Computed values

Within LAK on r2SCAN+rVV10 geometries, 2H-WS2 (P63/mmc) with Sb on 6.25% of the S sites (2.3×10²¹ cm⁻³) (bulk layered crystal, periodic array of neutral dopants, at the undoped r2SCAN+rVV10 lattice, no spin-orbit coupling) (remark: not checked against measurements; its carriers are neither clearly free nor bound) is found to have a doping-induced shift of the lowest level of the split conduction band edge (minority spin) of 0.006 eV, a spectral weight w of the lowest-lying sublevel of the minority-spin conduction-band edge of 71 %, a doping-induced conduction-band-edge shift ΔE_c for the second-lowest split component (minority spin) of 0.133 eV and a minority-spin spectral weight carried by the second-lowest level arising from the splitting of the conduction band minimum (CBM) of 19 %.

F-43m AlSb with [O_Sb] = 1.1×10²¹ cm⁻³ (6.25% of Sb sites) (periodic array of neutral dopants, at the undoped r2SCAN+rVV10 lattice, site symmetry 3m, no spin-orbit coupling) was studied in DFT (r2SCAN) (remark: not checked against measurements), where its doping-induced shift of the lowest level of the split conduction band edge (minority spin) equals 0.049 eV, its spectral weight w of the lowest-lying sublevel of the minority-spin conduction-band edge equals 71 %, its doping-induced conduction-band-edge shift ΔE_c for the second-lowest split component (minority spin) equals 0.251 eV and its minority-spin spectral weight carried by the second-lowest level arising from the splitting of the conduction band minimum (CBM) equals 8 %.

silicon (space group Fd-3m) with a substitutional sulfur concentration of 1.5×10²¹ atoms/cm³ (3.12 at.%) (periodic array of neutral dopants, at the undoped r2SCAN lattice, no spin-orbit coupling) was studied in LAK on r2SCAN geometries (remark: not checked against measurements; its carriers are neither clearly free nor bound; the conduction band edge is ill-defined), where its shift of the lowest split CBM level upon doping equals -0.369 eV, its spectral weight of the lowest level formed by splitting of the conduction band edge E_c equals 57 %, its shift with doping of the next-to-lowest level of the split conduction band minimum (CBM) equals 0.211 eV and its fraction of conduction-band-edge spectral weight in the second lowest of the split levels equals 36 %.

rhombohedral InGaZnO4 (R3m) with P substituting for 11.1% of the Zn (1.4×10²¹ dopants per cm³) (crystal with Ga and Zn in separate layers, periodic array of neutral dopants, at the undoped r2SCAN lattice, site symmetry m, no spin-orbit coupling) was studied in DFT (r2SCAN) (remark: not checked against measurements; the host is distorted throughout the cell; another form is close in energy, and other methods may prefer it), where its shift of the lowest split CBM level upon doping equals -0.780 eV, its spectral weight of the lowest level formed by splitting of the conduction band edge E_c equals 37 %, its shift with doping of the next-to-lowest level of the split conduction band minimum (CBM) equals 0.351 eV and its fraction of conduction-band-edge spectral weight in the second lowest of the split levels equals 57 %.

Within TASK on r2SCAN geometries, AlP (F-43m) with O on 3.12% of the P sites (7.6×10²⁰ cm⁻³) (periodic array of neutral dopants, at the undoped r2SCAN lattice, site symmetry 3m, no spin-orbit coupling) (remark: not checked against measurements) is found to have a change in energy on doping of the lowest component of the split majority-spin conduction band edge of 0.006 eV, a percentage spectral weight in the lowest-lying majority-spin level of the split conduction band bottom of 65 %, a shift of the second-lowest majority-spin component of the split CBM relative to the undoped CBM of 0.227 eV and a spectral weight of the second-lowest CBM-derived level (majority spin) of 26 %.

Within LAK on r2SCAN geometries, GaSb (F-43m) with In on 3.12% of the Ga sites (5.5×10²⁰ cm⁻³) (periodic array of neutral dopants, at the undoped r2SCAN+rVV10 lattice, no spin-orbit coupling) (remark: not checked against measurements) is found to have a shift of the lowest split CBM level upon doping of 0.007 eV, a spectral weight of the lowest level formed by splitting of the conduction band edge E_c of 88 %, a shift with doping of the next-to-lowest level of the split conduction band minimum (CBM) of 0.212 eV and a fraction of conduction-band-edge spectral weight in the second lowest of the split levels of 9 %.

bulk AlSb (F-43m) in which 3.12% of the aluminum sites are occupied by germanium (impurity density 5.4×10²⁰ cm⁻³) (periodic array of neutral dopants, at the undoped r2SCAN+rVV10 lattice, no spin-orbit coupling) was studied in HSE06 on r2SCAN geometries (remark: not checked against measurements), where its doping-induced shift of the lowest level of the split conduction band edge (minority spin) equals -0.335 eV, its spectral weight w of the lowest-lying sublevel of the minority-spin conduction-band edge equals 13 %, its doping-induced conduction-band-edge shift ΔE_c for the second-lowest split component (minority spin) equals 0.027 eV and its minority-spin spectral weight carried by the second-lowest level arising from the splitting of the conduction band minimum (CBM) equals 85 %.

germanium (space group Fd-3m) with a substitutional selenium concentration of 1.4×10²¹ atoms/cm³ (3.12 at.%) (periodic array of neutral dopants, at the undoped r2SCAN lattice, no spin-orbit coupling, conduction band edge taken at L) was studied in LAK on r2SCAN geometries (remark: not checked against measurements; its carriers are neither clearly free nor bound; the conduction band edge is ill-defined), where its shift of the lowest split CBM level upon doping equals -0.803 eV, its spectral weight of the lowest level formed by splitting of the conduction band edge E_c equals 20 %, its shift with doping of the next-to-lowest level of the split conduction band minimum (CBM) equals -0.060 eV and its fraction of conduction-band-edge spectral weight in the second lowest of the split levels equals 74 %.

α-Ga2O3:Sb (R-3c) with Sb_Ga on 3.12% of Ga sites, 1.3×10²¹ cm⁻³ (periodic array of neutral dopants, at the undoped r2SCAN lattice, no spin-orbit coupling) was studied in TASK on r2SCAN geometries (remark: not checked against measurements; the conduction band edge is ill-defined), where its shift of the lowest split CBM level upon doping equals -1.868 eV, its spectral weight of the lowest level formed by splitting of the conduction band edge E_c equals 22 %, its shift with doping of the next-to-lowest level of the split conduction band minimum (CBM) equals 0.320 eV and its fraction of conduction-band-edge spectral weight in the second lowest of the split levels equals 77 %.

Within HSE06 on r2SCAN geometries, bulk InSb (F-43m) in which 6.25% of the antimony sites are occupied by oxygen (impurity density 9.0×10²⁰ cm⁻³) (periodic array of neutral dopants, at the undoped r2SCAN+rVV10 lattice, no spin-orbit coupling) (remark: not checked against measurements; its carriers are neither clearly free nor bound; the conduction band edge is ill-defined) is found to have a shift of the lowest split CBM level upon doping of -1.163 eV, a spectral weight of the lowest level formed by splitting of the conduction band edge E_c of 54 %, a shift with doping of the next-to-lowest level of the split conduction band minimum (CBM) of 1.175 eV and a fraction of conduction-band-edge spectral weight in the second lowest of the split levels of 40 %.